Computed values

According to TM, AgZrMg (P63/mmc, #194) has a DOS within ~0.2 eV of E_F of 0.558 states/eV per atom.

According to MS2, SnBa4P (P4/mmm, #123) (in the Sr4SnP lattice) has a DOS within ~0.2 eV of E_F of 0.647 states/eV per atom.

According to AM05, ZnIn2Ba3 (P4/mmm, #123) (in the Ba3Mg2Zn lattice) has a DOS within ~0.2 eV of E_F of 0.796 states/eV per atom.

According to r2SCAN, Ag5Co (Cmmm, #65) (remark: not the ground state) has a DOS within ~0.2 eV of E_F of 0.295 states/eV per atom and a maximum site-projected spin moment of 2.018 Bohr magnetons.

At the LDA level, Al3GaN3Sb (P3m1, #156) shows a DOS within ~0.2 eV of E_F of 0.148 states/eV per atom.

At the r2SCAN level, SnCu2Te3 (Imm2, #44) shows a DOS within ~0.2 eV of E_F of 0.093 states/eV per atom.

According to rVV10, Hf2S2SeTe (P3m1, #156) has a DOS within ~0.2 eV of E_F of 0.253 states/eV per atom, an isotropic shear modulus μ (Hill approximation) of 21.50 GPa, a Hill-averaged Young's modulus of 53.37 GPa, a c11 of 103.6 GPa, a c12 of 20.06 GPa and a c13 of 11.97 GPa.

According to WC, ZnAuYLa (P4mm, #99) has a DOS within ~0.2 eV of E_F of 0.866 states/eV per atom and a mean Fermi velocity ⟨v_F⟩ of 3.065 10⁵ m/s.

According to HISS+SOC, RhSrSi (P4/nmm, #129) has a DOS within ~0.2 eV of E_F of 0.400 states/eV per atom.

At the vdW-DF3-opt2 level, ZrPdIn (P63/mmc) shows a DOS within ~0.2 eV of E_F of 0.519 states/eV per atom.

At the BLYP level, NiPt2Mo (P4/mmm, #123) shows a DOS within ~0.2 eV of E_F of 1.451 states/eV per atom, a mean Fermi velocity ⟨v_F⟩ of 2.646 10⁵ m/s, a spin polarization P close to the Fermi level of 4.68 % and a maximum site-projected spin moment of 0.605 Bohr magnetons.

According to r2SCAN, Ti5Te (Cmmm, #65) (4 GPa) has a DOS within ~0.2 eV of E_F of 1.135 states/eV per atom.